First-principles data

With r2SCAN+SOC, we obtain for the (100) facet of platinum tin sulfide (PtSnS) [Pca21, #29] (15.3-Å-thick slab) (remark: doubtful: it includes the strain energy of another functional's geometry) a surface formation energy of 1.17 J m⁻².

Calculations on Cd5Hg3Te8 [P-4] with DFT (r2SCAN) yield a unit cell dimension a of 6.562 Å and a cell length c of 13.13 Å.

With DFT-PBEsol, we obtain for the point defect v(Cs) (q = 0) (next to 4 Cs, 3 Cu, 4 Rb and 3 Sb) in cesium rubidium copper antimonide (Cs3Rb2CuSb2) [R-3m, #166] (32-atom supercell) a calculated largest eigenvalue gap in the neighborhood of the Fermi level of 0.962 eV and a calculated energy gap between occupied and unoccupied states of 0.000 eV.

Calculations on HfZr2Ni3Ga3 [Amm2] with DFT-PBEsol yield a formation energy per atom of -0.70 eV/atom.

With HISS, we obtain for the (11-20) surface of Ba2Ag2AsSb [P-6m2] (4.7 Å film) an EA of 2.42 eV.

With BLYP+D3, we obtain for indium selenide (In2Se5) [I4/m, #87] a conduction-band effective mass of 0.21 m0.

With DFT-PBEsol, we obtain for the point defect Ti(V) (site 2 of 2) in tantalum tungsten vanadium carbide (Ta2WV3C6) [P-1, #2] (site fraction 1/6) a unit cell dimension a of 3.042 Å, a unit-cell parameter b of 5.228 Å, a cell length c of 8.017 Å, an average of the 6 shortest interatomic distances from the doping site of 2.137 Å and a volume change per atom of 0.965 %.

Calculations on Al5As3Se3 [Pmm2] with rMS-RPBEl yield an atomic volume of 24.9 Å3/atom.

With DFT (r2SCAN), we obtain for the point defect v(Mo) (q = 0) (site 1 of 6) in intermetallic ZrTaMo14 [Cmmm, #65] (32-atom supercell) a mean density of states in a window of roughly ±0.4 eV centred on EF of 0.641 states/eV per atom.

Calculations on the point defect v(Zr) (q = 0) in zirconium ruthenium palladium silicide (Zr2Ru3PdSi3) [Amm2, #38] (36-atom supercell) with r2SCAN+SOC yield a mean density of states in a window of roughly ±0.4 eV centred on EF of 0.535 states/eV per atom.

With DFT (r2SCAN), we obtain for the (110) surface of AuCuSi [F-43m] (8.1 Å film) (remark: doubtful) a mean density of states in a window of roughly ±0.2 eV centred on EF of 0.260 states/eV per atom.

Calculations on intermetallic LaTiIr2Ga(100) surface [I-4m2, #119] (8.1-Å-thick slab) with optB88-vdW yield a work function φ of 3.32 eV.

Calculations on Sr3Si2As4(001) surface [C2/c, #15] (6.2-Å-thick slab) with mBEEF yield an ionization energy of 4.49 eV.

Calculations on a (11-20) surface slab of titanium vanadium carbide (TiVC2) (ca. 7 Å thick, in the ordered crystal's own setting, outermost V sites occupied by Ta) with hybrid DFT (HSE06) yield a work function φ of 3.78 eV.

Calculations on the point defect H(i) (q = 0) in magnesium lanthanum palladium silicide (MgLaPdSi2) [I-4m2, #119] (25-atom simulation cell, with respect to the elemental phases) with BEEF-vdW (remark: doubtful: it includes the strain energy of another functional's geometry) yield a defect formation energy of 0.52 eV.

Calculations on intermetallic GdPd2Ga3 [P6/mmm, #191] with DFT-PBEsol yield a bulk modulus B0 of 123 GPa.